First-principles data

Formula, Symmetry, System, Theory, Remark, Result
Co2 Ta1, Fd-3m, "Mo_{Ta}, 1 in 8", HSE, "doubtful: the cells may be in different spin or electronic states, so their differences needn't come from the stated change", N(E) within ~0.4 eV of E_F 0.512 states/eV per atom; spin polarisation near the Fermi level 21.38 %; total spin moment per cell 33.33 μB; highest spin moment of any atom 2.154 μB
BaPd4Bi2, P42/mnm, -, v2-sregTM, -, N(E) within ~0.4 eV of E_F 0.562 states/eV per atom
Co1 Ni1 Si1, Pnma, "Mo_{Co}, 12.5% Mo", HSE, -, N(E) within ~0.4 eV of E_F 0.476 states/eV per atom
Mg5 Pt3, I4/mcm, -, HSE12s, -, N(E) within ~0.4 eV of E_F 0.313 states/eV per atom
CsF2, I4/mmm, "K substituting for Cs, 20% K", r2SCAN+D3(BJ), -, N(E) within ~0.4 eV of E_F 0.625 states/eV per atom
Ni2 Pd13, P-1, "neutral v_{Pd} (site 4 of 7), 30-atom cell", optPBE-vdW, -, N(E) within ~0.4 eV of E_F 1.608 states/eV per atom; spin polarisation near the Fermi level -28.91 %; total spin moment per cell 11.08 μB; highest spin moment of any atom 0.960 μB
La1 Ti2 Zn9, R-3m, "Zr_{Ti}, 12.5% Zr", r2SCAN+rVV10, -, N(E) within ~0.4 eV of E_F 0.404 states/eV per atom; spin polarisation near the Fermi level -8.47 %; total spin moment per cell 12.07 μB; highest spin moment of any atom 1.271 μB
As4 Hf1 Pd4 Zr2, P1, "neutral Zrᵢ, 33-atom cell", optB88-vdW, -, N(E) within ~0.4 eV of E_F 0.412 states/eV per atom
Ag3 Pd1, P6₃/mmc, -, AM05, -, N(E) within ~0.4 eV of E_F 0.286 states/eV per atom
Nb3S4, P-3m1, "Zr substituting for Nb (site 1 of 2), 1 in 12", r2SCAN+D3(BJ), -, N(E) within ~0.4 eV of E_F 0.271 states/eV per atom
Mo1 S8 Ti1 W2, P3m1, "neutral W_{Ti}, 48-atom cell", GFN1-xTB (tight binding), -, N(E) within ~0.4 eV of E_F 0.286 states/eV per atom
Bi2 Pd9 Zn1, P4/mmm, "Cd_{Pd} (site 4 of 4), 11.1% Cd", DFT-LDA, -, N(E) within ~0.4 eV of E_F 0.462 states/eV per atom
Pt1 S1 Se2 Y4, P2/m, "Lu_{Y} (next to 1 Pt, 2 S and 3 Se), 1 in 16", r²SCAN, -, N(E) within ~0.4 eV of E_F 0.534 states/eV per atom
D022 VPt3, I4/mmm, "Ir substituting for V, 12.5% Ir", rev-vdW-DF2, -, N(E) within ~0.4 eV of E_F 0.957 states/eV per atom; spin polarisation near the Fermi level 16.66 %; total spin moment per cell 3.756 μB; highest spin moment of any atom 0.873 μB
Mo2 S8 Ta1 V1, Pmm2, -, DFT-LDA, -, N(E) within ~0.4 eV of E_F 0.535 states/eV per atom
Mo2 Se8 Ta1 Ti1, Pmm2, -, DFT-LDA, -, N(E) within ~0.4 eV of E_F 0.608 states/eV per atom